- a free-standing (001) film of 6 cation layers cut from polar orthorhombic (Pca21) ZrO2, polar axis c, at +3% biaxial strain, bare, faces named by its polarization as cut: PBEsol on r2SCAN+rVV10 geometries (remark: not checked against measurements) bulk energy difference ΔE (equally strained parent crystal minus unstrained monoclinic P21/c) 138.3 meV per cation